Calculated properties

DD-PBE0 gives the N dopant at the O site of amorphous In-Zn-O with cation ratio In:Zn = 1:5 (at an O site originally bonded to Zn at 2.00 Å, Zn at 2.11 Å, In at 2.15 Å, In at 2.21 Å, Fermi level at the conduction band minimum, against ½N2 and ½O2) (remark: a learned potential made the glass; not checked against measurements, and a related check on crystals missed; a single hole may be bound too weakly; one site in one model) an E_f (q = 0) of 4.73 eV.

rev-vdW-DF2 gives the reaction Al(CH3)Br* → Al(CH3)* + Br* on Mo(111) (remark: this method puts whole depositions too far uphill) a reaction energy with each species adsorbed separately of -0.35 eV.

r²SCAN+rVV10//rev-vdW-DF2 predicts that PO_ads → O_ads + P_ads on NbSi2(10-12), Si-terminated (remark: not checked against measurements; the surface itself rearranges) has a reaction energy with each species adsorbed separately of -1.72 eV.

optB88-vdW//rev-vdW-DF2 predicts that cyclo-CCH(O)CH2CH2CCHCH2CH_ads at the Ru(0001) surface (remark: the same calculation in rev-vdW-DF2 missed its lab check) has an E_form (ref. H2O(g), CH4(g), H2(g)) of 7.15 eV.

transition-state theory on HSE06-D3(BJ)//r²SCAN+rVV10 predicts that bis(ethylcyclopentadienyl)ruthenium adsorbed on a full inhibitor layer of bis(dimethylamino)dimethylsilane (bound by SiMe2(NMe2)2 + H* → SiC4H12N* + C2H7N; 2.1 per nm²) on amorphous SiO2 with 4.1 OH/nm² (1.45 nm² cell, gas at 10 Pa) (remark: not checked against measurements; one patch of a glass that a learned potential made; the slab has a lower form; with estimated vibrations) has a log10 of the equilibrium fractional coverage by the intact molecule at 250 °C, ignoring reactions of -6.9.

PBE0-D3(BJ)//ωB97X-D3(BJ) predicts that the gas-phase ligand exchange TiI4 + Al(CH3)2Cl → TiClI3 + Al(CH3)2I (remark: not checked against measurements) has an enthalpy of reaction at 298 K of 2.6 kJ/mol.

LAK gives NbPd2 (Immm, #71) (r2SCAN structure, axes a < b < c) a v_F (Fermi-surface average) of 6.33 ×10⁵ m/s.

HSE06 ΔSCF on r²SCAN geometries predicts that an In atom (neighbours O at 2.08, 2.11, 2.14, 2.14 and 2.24 Å; nearest metal In at 3.19 Å) in amorphous In-Ga-Zn oxide (In:Ga:Zn = 4:2:3) (defect-free, quenched sample 3) (remark: not checked against measurements; a learned potential made the glass) has an In 3d binding energy relative to the average for indium in the defect-free film of 0.01 eV.